DFT results

Calculations on LaRh₂Si (space group Cmcm, #63) with r2SCAN yield an imaginary part of the interband dielectric function at 3 eV of 14 and an imaginary part of the interband dielectric function at 5 eV of 7.2.